First-principles data

ordered Zr$_{0.5}$Ti$_{0.5}$ [#164], (2,2) superlattice
functional: PBEsol
resistivity times mean free path, ρλ (along c): 20.68 10⁻¹⁶ Ω m²

LiAg [#164], (3,3) superlattice
functional: PBEsol
resistivity times mean free path, ρλ (along c): 15.05 10⁻¹⁶ Ω m²

ordered Hf$_{0.5}$Ti$_{0.5}$ [#187], (1,1) superlattice
functional: PBEsol
resistivity times mean free path, ρλ (along c): 12.27 10⁻¹⁶ Ω m²

InSn [#123], (3,3) superlattice
functional: PBE
resistivity times mean free path, ρλ (along c): 10.16 10⁻¹⁶ Ω m²